Calculated properties

Q: What does r2SCAN give for AlGaTe4Zn (#82)?
A: The bulk modulus K is 35 GPa.